First-principles data

Crystal	Case	Functional	Remark	Passivation reaction energy (negative if exothermic) exchanging atoms with hcp Zn and α-Ga (Fermi level at mid-gap of GaN) [eV]
Zn substituting for the Ga of a Ga dangling bond with three N back-bonds near the interface of SiO2 on the polar faces of GaN	0.6 Å into the GaN from interface 1, the Ga face, (0001), of GaN against SiO2	HSE06	one site in one model; a hybrid's energy for a metal is a doubtful reference; not checked against measurements	0.66